At the LAK on r2SCAN geometries level, an O atom (neighbours Ga at 1.82 Å (which has 4 O), In at 2.12 Å (4 O), In at 2.18 Å (6 O), In at 2.47 Å (5 O); 3.09 Å from the defect) at an O vacancy holding one H (charge 0; as H on metal; the missing O was bonded to 2 In, 1 Ga and 1 Zn; nearest metals In at 2.1 Å, Zn at 2.2 Å, In at 2.3 Å, Ga at 3.2 Å and Ga at 3.4 Å) in amorphous InGaZnO4 (cooled at 270 K/ps) (remark: not checked against measurements; a learned potential made the glass; it may ionize in a larger cell; this form is never the stable one in HSE06) shows an isotropic ¹⁷O hyperfine coupling of -83.0 MHz, a principal ¹⁷O hyperfine value (smallest in size) of -74.0 MHz, a principal ¹⁷O hyperfine value (middle in size) of -75.0 MHz and a principal ¹⁷O hyperfine value (largest in size) of -100 MHz.
According to HSE06 on r2SCAN geometries, an O atom (neighbours Zn at 1.92 Å (which has 3 O), Zn at 1.93 Å (4 O), Zn at 1.95 Å (4 O), Zn at 2.08 Å (5 O); 3.52 Å from the defect) at an O vacancy holding one H (charge 0; as H on metal; the missing O was bonded to 1 Ga and 3 Zn; nearest metals Zn at 1.7 Å, Zn at 2.0 Å, Zn at 2.1 Å, Ga at 2.2 Å and Zn at 3.3 Å) in amorphous Ga-Zn-O with Ga:Zn = 1:2 (remark: not checked against measurements; a learned potential made the glass; this form is never the stable one in HSE06) has an isotropic ¹⁷O hyperfine coupling of -50.9 MHz, a principal ¹⁷O hyperfine value (smallest in size) of -41.4 MHz, a principal ¹⁷O hyperfine value (middle in size) of -41.8 MHz and a principal ¹⁷O hyperfine value (largest in size) of -69.6 MHz.
At the LAK on r2SCAN geometries level, an O atom (neighbours Ga at 1.87 Å (which has 4 O), Zn at 1.95 Å (4 O), In at 2.11 Å (3 O); 3.5 Å from the defect) at an O vacancy holding one H (charge 0; as H on metal; the missing O was bonded to 1 In, 1 Ga and 2 Zn; nearest metals In at 1.6 Å, Zn at 2.3 Å, Zn at 2.4 Å, Ga at 2.4 Å and Ga at 3.5 Å) in amorphous In-Ga-Zn-O (In:Ga:Zn = 1:1:2) (remark: not checked against measurements; a learned potential made the glass; this form is never the stable one in HSE06) shows an isotropic ¹⁷O hyperfine coupling of -68.1 MHz, a principal ¹⁷O hyperfine value (smallest in size) of -55.0 MHz, a principal ¹⁷O hyperfine value (middle in size) of -55.7 MHz and a principal ¹⁷O hyperfine value (largest in size) of -93.5 MHz.
According to HSE06 on r2SCAN geometries, an O atom (neighbours Ga at 1.93 Å (which has 5 O), Zn at 1.94 Å (4 O), Ga at 2.03 Å (5 O), In at 2.29 Å (4 O); 3.26 Å from the defect) at an O vacancy holding one H (charge 0; as H on metal; the missing O was bonded to 3 In; nearest metals In at 2.1 Å, In at 2.2 Å, In at 2.3 Å, Ga at 3.0 Å and Zn at 3.4 Å) in amorphous In-Ga-Zn-O (In:Ga:Zn = 4:2:3) (remark: not checked against measurements; a learned potential made the glass; it may ionize in a larger cell; this form is never the stable one in HSE06) has an isotropic ¹⁷O hyperfine coupling of -147 MHz, a principal ¹⁷O hyperfine value (smallest in size) of -134 MHz, a principal ¹⁷O hyperfine value (middle in size) of -134 MHz and a principal ¹⁷O hyperfine value (largest in size) of -171 MHz.
At the r2SCAN level, an O atom (neighbours Ga at 1.85 Å (which has 4 O), Ga at 1.86 Å (3 O), Zn at 1.91 Å (4 O); 2.82 Å from the defect) at an O vacancy holding one H (charge 0; as H on metal; the missing O was bonded to 1 Ga and 2 Zn; nearest metals Ga at 1.7 Å, Zn at 2.0 Å, Zn at 2.1 Å, Ga at 2.9 Å and Zn at 3.3 Å) in amorphous Ga-Zn-O with Ga:Zn = 1:1 (remark: not checked against measurements; a learned potential made the glass; it may ionize in a larger cell; this form is never the stable one in HSE06) shows an isotropic ¹⁷O hyperfine coupling of -92.0 MHz, a principal ¹⁷O hyperfine value (smallest in size) of -86.0 MHz, a principal ¹⁷O hyperfine value (middle in size) of -87.0 MHz and a principal ¹⁷O hyperfine value (largest in size) of -104 MHz.
At the r2SCAN level, an O atom (neighbours Ga at 1.84 Å (which has 5 O), Ga at 1.85 Å (3 O), Zn at 2.04 Å (5 O); 3.39 Å from the defect) at an O vacancy with two H 2.3 and 2.4 Å away (charge +1; as H2; the missing O was bonded to 3 Ga; the metals nearest to the vacant site are Ga at 1.7 Å, Ga at 2.6 Å, Ga at 2.8 Å, Ga at 2.9 Å and Ga at 3.4 Å) in amorphous Ga-Zn-O with Ga:Zn = 5:1 (remark: not checked against measurements; a learned potential made the glass; this form is never the stable one in HSE06) shows an isotropic ¹⁷O hyperfine coupling of -65.2 MHz, a principal ¹⁷O hyperfine value (smallest in size) of -51.8 MHz, a principal ¹⁷O hyperfine value (middle in size) of -52.3 MHz and a principal ¹⁷O hyperfine value (largest in size) of -91.6 MHz.
According to HSE06 on r2SCAN geometries, an O atom (neighbours Ga at 1.86 Å (which has 4 O), Ga at 1.87 Å (3 O), In at 2.35 Å (5 O); 3.45 Å from the defect) at an O vacancy holding one H (charge 0; as H on metal; the missing O was bonded to 3 In; nearest metals In at 2.0 Å, In at 2.1 Å, Ga at 2.4 Å, In at 2.6 Å and Ga at 3.1 Å) in amorphous In-Ga-Zn-O (In:Ga:Zn = 2:3:1) (remark: not checked against measurements; a learned potential made the glass; it may ionize in a larger cell; this form is never the stable one in HSE06) has an isotropic ¹⁷O hyperfine coupling of -49.3 MHz, a principal ¹⁷O hyperfine value (smallest in size) of -30.2 MHz, a principal ¹⁷O hyperfine value (middle in size) of -30.9 MHz and a principal ¹⁷O hyperfine value (largest in size) of -86.7 MHz.
At the LAK on r2SCAN geometries level, an O atom (neighbours Zn at 2.03 Å (which has 4 O), In at 2.14 Å (3 O), In at 2.17 Å (5 O), In at 2.21 Å (6 O); 3.26 Å from the defect) at an O vacancy with one H 2.7 Å away (charge 0; as H on metal; the missing O was bonded to 2 In and 2 Zn; the metals nearest to the vacant site are In at 2.0 Å, Zn at 2.0 Å, In at 2.2 Å, Zn at 2.7 Å and Ga at 3.6 Å) in amorphous In-Ga-Zn-O (In:Ga:Zn = 5:1:6) (remark: not checked against measurements; a learned potential made the glass; this form is never the stable one in HSE06) shows an isotropic ¹⁷O hyperfine coupling of -44.4 MHz, a principal ¹⁷O hyperfine value (smallest in size) of -35.6 MHz, a principal ¹⁷O hyperfine value (middle in size) of -35.9 MHz and a principal ¹⁷O hyperfine value (largest in size) of -61.8 MHz.
At the r2SCAN level, an O atom (neighbours In at 2.16 Å (which has 3 O), In at 2.20 Å (5 O), In at 2.21 Å (6 O), In at 2.44 Å (5 O); 2.79 Å from the defect) at an O vacancy with one H 3.3 Å away (charge 0; as H on metal; the missing O was bonded to 1 In and 2 Zn; the metals nearest to the vacant site are In at 2.0 Å, In at 2.0 Å, In at 2.6 Å, In at 2.7 Å and In at 3.8 Å) in amorphous In-Zn oxide (In:Zn = 2:1) (remark: not checked against measurements; a learned potential made the glass; it may ionize in a larger cell; this form is never the stable one in HSE06) shows an isotropic ¹⁷O hyperfine coupling of -41.4 MHz, a principal ¹⁷O hyperfine value (smallest in size) of -31.3 MHz, a principal ¹⁷O hyperfine value (middle in size) of -31.7 MHz and a principal ¹⁷O hyperfine value (largest in size) of -61.0 MHz.
According to LAK on r2SCAN geometries, an O atom (neighbours Ga at 1.86 Å (which has 4 O), Ga at 1.89 Å (3 O), Zn at 1.98 Å (4 O); 3.09 Å from the defect) at an O vacancy holding one H (charge 0; as H on metal; the missing O was bonded to 3 Ga; nearest metals Ga at 1.8 Å, Ga at 2.1 Å, Ga at 2.3 Å, Zn at 2.8 Å and Ga at 3.1 Å) in amorphous In-Ga-Zn oxide (In:Ga:Zn = 1:4:1) (remark: not checked against measurements; a learned potential made the glass; this form is never the stable one in HSE06) has an isotropic ¹⁷O hyperfine coupling of -97.0 MHz, a principal ¹⁷O hyperfine value (smallest in size) of -88.0 MHz, a principal ¹⁷O hyperfine value (middle in size) of -88.0 MHz and a principal ¹⁷O hyperfine value (largest in size) of -116 MHz.
According to LAK on r2SCAN geometries, an O atom (neighbours Ga at 1.86 Å (which has 3 O), Ga at 1.87 Å (4 O), Ga at 2.06 Å (5 O); 2.69 Å from the defect) at an O vacancy with one H 3.6 Å away (charge 0; as H on metal; the missing O was bonded to 2 Ga and 1 Zn; the metals nearest to the vacant site are Ga at 1.6 Å, Ga at 1.8 Å, Zn at 2.1 Å, Ga at 3.2 Å and Ga at 3.3 Å) in amorphous Ga-Zn oxide (Ga:Zn = 2:1) (remark: not checked against measurements; a learned potential made the glass; this form is never the stable one in HSE06) has an isotropic ¹⁷O hyperfine coupling of -53.3 MHz, a principal ¹⁷O hyperfine value (smallest in size) of -39.7 MHz, a principal ¹⁷O hyperfine value (middle in size) of -40.1 MHz and a principal ¹⁷O hyperfine value (largest in size) of -80.1 MHz.
According to HSE06 on r2SCAN geometries, an O atom (neighbours Ga at 1.85 Å (which has 3 O), Zn at 1.99 Å (4 O), In at 2.22 Å (6 O); 2.9 Å from the defect) at an O vacancy with one H 3.6 Å away (charge 0; as H on metal; the missing O was bonded to 3 In and 1 Ga; the metals nearest to the vacant site are Zn at 1.7 Å, Ga at 1.8 Å, In at 2.5 Å, Zn at 2.9 Å and Zn at 3.5 Å) in amorphous In-Ga-Zn-O (In:Ga:Zn = 3:1:2) (remark: not checked against measurements; a learned potential made the glass; this form is never the stable one in HSE06) has an isotropic ¹⁷O hyperfine coupling of -52.4 MHz, a principal ¹⁷O hyperfine value (smallest in size) of -41.3 MHz, a principal ¹⁷O hyperfine value (middle in size) of -41.9 MHz and a principal ¹⁷O hyperfine value (largest in size) of -74.1 MHz.
According to r2SCAN, an O atom (neighbours Ga at 1.84 Å (which has 4 O), Ga at 1.85 Å (3 O), Zn at 1.94 Å (4 O); 5.02 Å from the defect) at an O vacancy holding one H (charge 0; as H on metal; the missing O was bonded to 2 In and 2 Zn; nearest metals Zn at 1.8 Å, In at 2.1 Å, Zn at 2.5 Å, In at 2.5 Å and Zn at 3.7 Å) in amorphous In-Ga-Zn oxide (In:Ga:Zn = 3:1:1) (remark: not checked against measurements; a learned potential made the glass; it may ionize in a larger cell; this form is never the stable one in HSE06) has an isotropic ¹⁷O hyperfine coupling of -92.0 MHz, a principal ¹⁷O hyperfine value (smallest in size) of -83.0 MHz, a principal ¹⁷O hyperfine value (middle in size) of -84.0 MHz and a principal ¹⁷O hyperfine value (largest in size) of -108 MHz.